Formula, System, Method, Remark, Result
α-cristobalite SiO2(101) with 4.9 single silanols per nm², "band of the bend of OH bonded to Si (mixed with the Si-O stretch of OH bonded to Si; motion of the slab's own bonds; the higher in wavenumber of 2 such; one mode per cell) at the reacting site after the step O-H* + MoOCl4 → O-MoOCl3* + HCl, 1.6 nm² cell", r2SCAN+rVV10, not checked against measurements; the product may have lower forms, "infrared intensity (per cell, field normal to the surface) 3.6 km/mol"
a-InGaZnO4 (6.9 OH/nm²), "band of the O-H stretch of OH bonded to Ga (one mode per cell) at the reacting site before the step O-H* + O-Si(SiCl3)Cl2* → (O)2Si(SiCl3)Cl* + HCl (earlier: Si2Cl6 binds at O-H and loses Cl as HCl; SiCl3 = trichlorosilyl), cell area 1.2 nm²", rev-vdW-DF2, "not checked against measurements; one small patch, and a learned potential made the glass", "infrared intensity (per cell, field normal to the surface) 3.0 km/mol"
pristine Co(0001), "band of the N-H stretch of NH bonded to C and two Co (one mode per cell) at the reacting site after the step aniline → NHPh* + H* (aniline dissociates at a bond to H), cell area 0.8 nm²", DFT-PBEsol, not checked against measurements; the product may have lower forms, "infrared intensity (per cell, field normal to the surface) 1.4 km/mol"
hydroxylated α-Al2O3(0001) (15.3 bridging OH/nm²), "band of the O-H stretch of weakly hydrogen-bonded OH bonded to two Al (the 3rd highest in wavenumber of 3 such; one mode per cell) at the reacting site after the step Ru(dmbd)(CO)3 → Ru(dmbd)(CO)2* + CO (dmbd = 2,3-dimethylbutadiene), cell area 1.4 nm²", DFT-PBEsol, not checked against measurements; the product may have lower forms, "infrared intensity (per cell, field normal to the surface) 200 km/mol"
β-Si3N4(0001) with 6.0 NH2/nm² and 6.0 NH/nm², "band of the Si-N stretch of NH bonded to Hf and Si (one mode per cell) at the reacting site after the step N-Hf(NH2)(NEtMe)2* + NH3 → N-Hf(NH2)2(NEtMe)* + HNEtMe (earlier: Hf(NEtMe)4 binds at N-H and loses NEtMe as HNEtMe, then NH3 replaces the grafted group's NEtMe with NH2, releasing HNEtMe), cell area 1.5 nm²", r2SCAN+rVV10, not checked against measurements; the product may have lower forms, "infrared intensity (per cell, field normal to the surface) 71 km/mol"
aminated monoclinic HfO2(001) bearing 3.8 μ-NH2 and 3.8 μ-OH per nm², "band of the antisymmetric N-H stretch of weakly hydrogen-bonded NH2 bonded to two Hf (2 modes per cell) at the reacting site after the step N-H* + HfCl4 → N-HfCl3* + HCl, cell area 1.1 nm²", DFT-PBEsol, not checked against measurements; the product may have lower forms, "infrared intensity (per cell, field normal to the surface) 1.7 km/mol"
"(2×2)-O/Ir(111), 0.25 ML in fcc hollow sites", "band of the skeletal bend at CH bonded to two C and Ir (the 2nd highest in wavenumber of 4 such; one mode per cell) at the reacting site after the step RuCp2 → Ru(C5H5)* + C5H5*, cell area 1.0 nm²", DFT-PBEsol, not checked against measurements; the product may have lower forms, "infrared intensity (per cell, field normal to the surface) 0.0 km/mol"
bare Rh(111), "band of the C-O stretch of CO bonded to three Rh (one mode per cell) at the reacting site after the step Ni(CO)4 → Ni(CO)3* + CO*, 1.0 nm² cell", rev-vdW-DF2, not checked against measurements; the product may have lower forms, "infrared intensity (per cell, field normal to the surface) 37 km/mol"
otherwise H-covered Si(110), "band of the Ge-P stretch of PH2 bonded to Ge (one mode per cell) at the reacting site after the step PH3(g) → PH2* + H* (at two bonded surface atoms (bare Ge and bare Ge)), 1.3 nm² cell", r2SCAN+rVV10, not checked against measurements; the product may have lower forms, "infrared intensity (per cell, field normal to the surface) 0.8 km/mol"
AlN(10-10) surface with each top-layer Al capped by one NH2 and each top-layer N by one H, "band of the rock of NH2 bonded to Al (mixed with the Al-N stretch of NH2 bonded to Al; 4 modes per cell) at the reacting site after the step N-H* + N-Hf(NH2)3* → (N)2Hf(NH2)2* + NH3 (earlier: HfCl4 binds at N-H and loses Cl as HCl, then NH3 replaces the grafted group's Cl with NH2, releasing HCl (three times)), cell area 0.9 nm²", DFT-PBEsol, "not checked against measurements; the product may have lower forms; rough, from few k-points", "infrared intensity (per cell, summed over both in-plane directions) 590 km/mol"
"Si0.5Ge0.5(100) with OH bonded to each dimer's Si and H bonded to its Ge, alternating from side to side along the dimer row", "band of the rock of CH3 bonded to Si (mixed with the antisymmetric Si-C stretch of CH3 bonded to Si; the 2nd highest in wavenumber of 3 such; 2 modes per cell) at the reacting site after the step O-H* + SiMe3(NMe2) → O-SiMe3* + HNMe2, cell area 1.2 nm²", rev-vdW-DF2, not checked against measurements; one random arrangement of the alloy; the product may have lower forms, "infrared intensity (per cell, field normal to the surface) 10 km/mol"
"Ru(0001)-(2×2)-O (hcp hollow, 1/4 ML)", "band of the antisymmetric deformation of CH3 bonded to N (the lower in wavenumber of 2 such; one mode per cell) at the reacting site after the step Hf(NMe2)4 → Hf(NMe2)3* + NMe2*, cell area 1.0 nm²", r2SCAN+rVV10, not checked against measurements; the product may have lower forms, "infrared intensity (per cell, field normal to the surface) 0.4 km/mol"